Q: What does r²SCAN+rVV10 give for a Cd dopant on a Li site (Cd_Li) in α-LiAlO2 (1 in 16)?
A: The total spin moment per cell is 1 μ_B and the largest atomic spin magnetic moment is 0.294 μ_B.

Q: What does DFT (r2SCAN) give for a neutral P-on-Ge antisite in chalcopyrite ZnGeP2 (I-42d) (32-atom cell, from the pure elements)?
A: The energy of formation is 1.53 eV.

Task: estimate the DFT-PBE result for a neutral B-on-Ni antisite (B_Ni) in LaNiBN (P4/nmm) (32-atom cell).
Answer: near-Fermi-level density of states (DOS, window half-width ≈ 0.4 eV) 0.361 states/eV per atom

Task: estimate the PET-OMAD-S (machine-learned potential) result for Ga4As3N (P-43m).
Answer: arithmetic mean of the Voigt and Reuss shear moduli 45.58 GPa, modulus of elasticity (Hill average) 115.4 GPa and mixing enthalpy with respect to F-43m GaAs and F-43m GaN 176.3 meV per atom

Task: estimate the DFT-PBE result for the (11-20) surface plane of SnSi4C3Ge2 (R3m) (5.3 Å film).
Answer: work function φ 4.47 eV

Task: estimate the DFT-PBE result for Pb3GeSn2 (P3m1).
Answer: V/N 38.2 A^3/atom

Task: estimate the DFT-PBE result for a P dopant on a Ge site (P_Ge) (site 5 of 9) in Ge3Si (P3m1) (1 in 27) (remark: doubtful: it includes the strain energy of another functional's geometry).
Answer: substitution energy 0.34 eV

Q: What does r²SCAN+rVV10 give for a Se dopant on a Te site (Se_Te) (3-fold site) in pilsenite (Bi4Te3) (R-3m) (1 in 12)?
A: The substitution energy is -0.17 eV.

Q: What does DFT-PBEsol give for W3Ge2Si4 (C2/m)?
A: The softest optical mode frequency at q = 0 (negative if unstable) is 144.6 cm^-1.

Task: estimate the DFT-PBE result for F substituting for O (site 3 of 5) in In2PO5 (P-1) (1 in 20).
Answer: a 5.405 angstrom, length of lattice vector b 6.590 angstrom, length of lattice vector c 7.199 angstrom, mean distance between the dopant and the closest atom 1.641 angstrom and ΔV_atom/V_atom 6.041 %

Task: estimate the hybrid DFT (HSE06) result for the (10-10) surface plane of PbSnS2 (R-3m) (7.3 Å film).
Answer: ionization potential 5.40 eV

Task: estimate the DFT-PBE result for a neutral missing Ta atom (v_Ta) in a sheet of TaAsBr (36-atom cell).
Answer: calculated gap between the highest occupied and lowest unoccupied levels 0.000 eV

Q: What does r²SCAN+D3(BJ) give for a nanosheet of InGaSe2 (P-3m1) (1 layer)?
A: The cleavage energy E_cl is 0.25 J/m^2.

Q: What does DFT-PBE give for the (11-20) surface plane of Al3N2As (P3m1) (6.5 Å film)?
A: The electron affinity (EA) is 3.87 eV.

Q: What does DFT (r2SCAN) give for the (100) surface plane of PtPdSi (I-4m2) (10.1 Å film)?
A: The specific surface energy is 1.36 J/m^2.

Task: estimate the DFT-PBEsol result for a Sr dopant on a La site (Sr_La) in La2CuSi3 (P-6m2) (1 in 8).
Answer: substitution energy 1.12 eV

Task: estimate the PET-OMat-S (machine-learned potential) result for a neutral missing Se atom (v_Se) (6-fold site) in CuCrSe2 (R3m) (28-atom cell, from the pure elements).
Answer: energy of formation 2.34 eV

Task: estimate the DFT-PBE result for a neutral Nb-on-Ta antisite (Nb_Ta) in TaNbN (P31m) (27-atom cell, from the pure elements).
Answer: energy of formation -0.06 eV

Q: What does DFT-PBEsol give for MnCoF4 (Cmmm) (remark: not the ground state)?
A: The softest optical mode frequency at q = 0 (negative if unstable) is 57.37 cm^-1.

Task: estimate the DFT (LDA) result for the (001) surface plane of α-WSi2 (11.7 Å film).
Answer: near-Fermi-level density of states (DOS, window half-width ≈ 0.2 eV) 0.531 states/eV per atom

Task: estimate the hybrid DFT (HSE06) result for ScInN2 (R-3m).
Answer: calculated smallest valence-to-conduction band gap at the same k-point 3.454 eV

Q: What does rVV10 give for a Ta dopant on a W site (Ta_W) in WMoO6 (Pm) (1 in 4) (remark: doubtful)?
A: The substitution energy is -0.13 eV.

Task: estimate the optB88-vdW result for a sheet of ZrSnTe4 (P2/m) (2 layers) (remark: doubtful: the k-mesh, or the interpolation on it, may be too coarse).
Answer: near-Fermi-level density of states (DOS, window half-width ≈ 0.2 eV) 0.347 states/eV per atom

Q: What does vdW-DF-cx give for the (001) surface of rock-salt RbCl (Fm-3m) (9.8 Å film)?
A: The calculated band gap E_g is 5.33 eV.
In experiments on bulk RbCl (NaCl structure, Fm-3m), the band gap is 8.5 eV.